{"compound": "La₂CrAlO₆", "space_group": "R-3, no. 148", "system": "neutral Cr vacancy, 40-atom cell", "method": "DFT-PBE", "total magnetization of the cell [Bohr magnetons]": 6, "maximum site-projected spin moment [Bohr magnetons]": 1.667}